First-principles data

crystal & symmetry & case & theory & calculated E_gap [eV] \\
\hline
VWB2 & I41md & - & r2SCAN meta-GGA & 0.0 \\
BeF2 (beryllium fluoride) & I-42d & - & r2SCAN meta-GGA & 9.3 \\
Zr3PtB3 & C2/m & - & r2SCAN meta-GGA & 0.0 \\
Cs12Ba6MnMo11O48 & P1 & - & r2SCAN+U & 0.7 \\
Cs3(TeO3)Cl & P3m1 & - & r2SCANh & 4.9 \\
Ba3ScPtBi4 & Cm & no spin & r2SCAN meta-GGA & 0.0 \\
WO2 (tungsten dioxide) & P21/c & - & r2SCAN+U & 0.9 \\
MnTiIrO6 & P-31m & - & r2SCAN+U & 0.0 \\
HfIrSiTe6 & P3m1 & no spin & r2SCAN+rVV10 & 0.0 \\
CsNaPbF6 & P312 & - & r2SCAN+rVV10 & 4.5 \\
Ba2BiCoO5 & Pna21 & - & r2SCAN+U & 2.0 \\
Ba3MoTcO7 & Cmcm & - & r2SCAN meta-GGA & 0.0 \\